Simulation summary

When the (010) face of Lu2Sc3N5 (lutetium scandium nitride) [Immm, #71] (9.2 Å thick film) is calculated with vdW-DF, the E_vac − E_VBM is 3.16 eV. When the (0001) face of α-quartz silicon(IV) oxide (9.1 Å thick film) is calculated with HSE06@PBE, the E_vac − E_VBM is 9.73 eV. When SiO2 (amorphous) is measured, the ionisation energy is 9.4 eV. When the (110) face of chalcopyrite copper indium ditelluride (8.7 Å thick film) is calculated with DFT-HSE06, the E_vac − E_VBM is 5.22 eV. When a (11-20) slab of SrPbCl4 (strontium lead chloride) (film thickness ~8 Å, {110}-oriented with respect to the parent cubic axes) is calculated with DFT (LDA), the E_vac − E_VBM is 6.31 eV.